DFT results

ωB97X-D3(BJ) gives the reactant complex of the gas-phase ligand exchange BH(CH3)2 + BH3 → BH2CH3 + BH2CH3 (multiplicity: singlet) a boron–carbon distance for the bond that the reaction forms of 2.91 Å and a Mayer bond order of the B–C bond formed in the reaction of 0.00.
ωB97X-D3(BJ) gives the gas-phase ligand-exchange TS for B(CH₂CH₃)₂(CH₃) + Zn(C₂H₅)₂ → B(CH₂CH₃)₃ + Zn(C₂H₅)(CH₃) (step 2 of 2 on the singlet surface) a distance between the B and C atoms whose bond is broken in the reaction of 2.17 Å, a B-C MBO (bond broken on reaction) of 0.36, a distance between the Zn and C atoms whose bond is broken in the reaction of 2.55 Å, a Zn-C MBO (bond broken on reaction) of 0.08, a boron–carbon distance for the bond that the reaction forms of 1.63 Å and a Mayer bond order of the B–C bond formed in the reaction of 1.08.